First-principles data

Task: estimate the r2SCAN+rVV10 result for Ba2YPd3Sb4 [P-4m2].
Answer: avg. Bader charge (Ba) 1.29 e, avg. Bader charge (Y) 1.63 e, avg. Bader charge (Pd) -0.69 e and avg. Bader charge (Sb) -0.53 e